DFT results

- Ca₂Pd₄As₃ (I-4m2), neutral missing Ca atom: r²SCAN ΔM_tot per vacancy 0.00 μB
- 1T-vanadium diselenide, scheme: MBD-FI, parts: layers: HSE06 without dispersion (on r2SCAN+rVV10's structures) exfoliation energy (HSE06, no vdW correction) -3.1 meV/Å^2
- wurtzite InSb (P63mc), interstitial Cu: a hydrogen-like model (on r2SCAN+rVV10's band mass) (remark: a hydrogen-like estimate) donor ionization energy 0.00 eV, trap depth of the deepest defect level, relative to the nearest band edge 0.00 eV
- ZnInAlSe₄ (101) (I-4): r2SCAN+rVV10 (remark: may be polar) E_surf 0.59 J m⁻²